DFT results

With DFT (r2SCAN), we obtain for Ti2Si (space group I4/mcm) a spectral bandwidth of optical hyperbolicity of 0.00 eV, a CIELAB chroma C*ab of 3, a L* of 77, a colour coordinate a* of 3, a CIELAB yellow-blue coordinate b* of 0.0 and a minimum principal-axis plasma energy ħω_p,min of 2.58 eV.

Calculations on monoclinic nickel platinum boride (Ni3Pt2B2) (space group C2/c) with r2SCAN, from the optical spectrum yield an ωp,intra of 3.20 eV.

With hybrid DFT (HSE06), we obtain for monoclinic yttrium gallium nitride (YGa3N4) (space group Cm) a net spin moment of 0.00 μB per atom.

Calculations on Cu3V2O8 (space group P-1) (temperature: 300) with Boltzmann equation in PET-OMat, on a structure that the potential relaxed and DFT didn't yield an orientationally averaged κph at T = 300 K from the BTE with MLIP force constants of 4.94 W m-1 K-1, an average isotopically pure lattice thermal conductivity at 300 K (BTE, machine-learning potential) of 4.96 W m-1 K-1, a mean ratio of phonon linewidth to phonon frequency at 300 K from the Boltzmann equation with MLIP force constants of 2.39 %, a proportion of lattice thermal conductivity due to interband phonon tunnelling at 300 K (Boltzmann transport, machine-learned interatomic potential) of 7.26 %, a four-phonon scattering rate normalized to the total rate for heat-carrying phonons at 300 K (BTE with MLP force constants) of 9.4 % and a mean free path above which phonons carry half of the heat at 300 K (Boltzmann transport, machine-learned potential) of 23.8 nm.